First-principles data

## indium(II) sulfide [Pnnm, orthorhombic]
r2SCAN-L results
computed largest gap near EF: 1.648 eV
computed gap between the highest occupied and lowest unoccupied levels: 1.648 eV
measured: band gap = 2.07 eV (β, orthorhombic, indirect)

## ordered Ge₀.₁₂₅Si₀.₈₇₅ [P4̄m2, tetragonal], neutral germanium-on-silicon antisite (site 1 of 4), 64-atom cell
HSE06 results
computed largest gap near EF: 1.101 eV
computed gap between the highest occupied and lowest unoccupied levels: 1.101 eV

## Sc3Zr [P4/mmm], (110) surface, 4.5 Å film
LDA results
mean density of states in a window of roughly ±0.2 eV centred on EF: 1.993 states/eV per atom

## MgCd4Te5 [R3m], (11-20) surface, 4.6 Å film
PBEsol+D3 results
remark: doubtful: it includes the strain energy of another functional's geometry
specific surface energy: 0.41 J m-2

## ordered In₀.₂Ga₀.₈P₀.₈As₀.₂ [Imm2, orthorhombic], substitutional germanium on the gallium site (site 3 of 4), 1 in 12
r2SCAN+SOC results
remark: doubtful: it includes the strain energy of another functional's geometry
ΔE_sub: 1.86 eV

## Fr₂Na₃Br₅ [C2/m, monoclinic], (010) facet, 4.7 Å film
HSE12 results
EA: 1.23 eV

## AuBiO₂ [C2/m, monoclinic]
vdW-DF-cx results
computed largest gap near EF: 1.027 eV
computed gap between the highest occupied and lowest unoccupied levels: 1.027 eV

## Mo2SSe3 [Pmn21]
r2SCAN+rVV10 results
formation energy per atom: -0.83 eV/atom

## MnFe₄ [Fmmm, orthorhombic], (010) facet, 3.9 Å film
r2SCAN results
remark: doubtful: it includes the strain energy of another functional's geometry
specific surface energy: 2.65 J m-2

## Sr₂Pd₂Ga [Fdd2, orthorhombic]
PET-OMAD-S (machine-learned potential) results
lowest zone-center optical phonon frequency (negative if imaginary): 66.37 1/cm

## VWFe2 [P4/mmm], (110) surface, 7.8 Å film
r2SCAN results
remark: doubtful: it includes the strain energy of another functional's geometry
specific surface energy: 3.22 J m-2

## MnFe₆Pt₂Ni [P4mm, tetragonal], substitutional cobalt on the iron site (next to 8 Fe and 4 Ni), 8.33% Co
PBEsol results
cell length a: 2.656 Å
unit-cell edge length c: 16.80 Å
avg. dopant–NN distance (12 neighbors): 2.502 Å
atomic volume change ΔΩ/Ω0: -0.362 %